Computed values

formula	symmetry	case	method	result
Rb2PdO2	Immm	(010) surface, 12.3 Å film	HSE12s	ionisation energy 3.37 eV
(10-10)-oriented AuCuPd6Sn4 surface	No. 164	3.9 Å thick layer	HSE06 hybrid DFT	computed Eg 0.00 eV
AcBrO	No. 129	Br-site Se, Se doping level: 12.5%	r2SCAN meta-GGA	total spin moment per cell 1 Bohr magnetons; largest local magnetic moment (spin contribution) 0.651 Bohr magnetons
chalcopyrite CuBSe2	I-42d	(110) surface, 9.3 Å film	HISS	CBM depth below vacuum 3.57 eV
CuF6Rh	No. 148	neutral H in an interstitial position, 32-atom simulation cell, with respect to the elemental phases	PET-OMat-S (machine-learned potential)	formation energy E_f -1.18 eV
(100)-oriented Hg2S5Zn3 surface	No. 44	3.9 Å thick layer	HSE06 hybrid DFT	CBM depth below vacuum 3.54 eV
C5Ti3V2	No. 12	-	GFN1-xTB (tight binding)	volume per atom 9.1 Å3/atom
ISY	No. 59	2D form, 2-layer-thick film	rVV10	conduction-band effective mass 0.57 mₑ
LiBi4Nb3O14	C2/c	neutral Bi vacancy (7-fold site), 44-atom cell, from the pure elements	r2SCAN meta-GGA	formation energy E_f 5.73 eV
ThSi2-type Si2Y	No. 141	Si-site Rh, substituted fraction x = 1/20	PET-OMAD-S (machine-learned potential)	energy of substitution -2.52 eV
Nb2TaW8	No. 12	-	N12	density of electronic states g(E) within roughly 0.4 eV on either side of the Fermi level 0.440 states/eV per atom
LiO3Ru	No. 12	-	TPSS	computed Eg 0.00 eV
(11-20)-oriented LaNiSb surface	No. 194	4.4 Å thick layer	r2SCAN meta-GGA	ionisation energy 3.82 eV
Al7AsP2Sb4	No. 160	-	N12	computed largest gap near EF 0.470 eV; computed occupied-unoccupied gap 0.470 eV
Mn3RhTe8	No. 166	2D form, 2-layer-thick film	r²SCAN+rVV10	work function 5.03 eV
Al5Rh2	No. 194	Rh-site Ti (12-fold site), substituted fraction x = 1/8	r2SCAN meta-GGA	density of electronic states g(E) within roughly 0.4 eV on either side of the Fermi level 0.310 states/eV per atom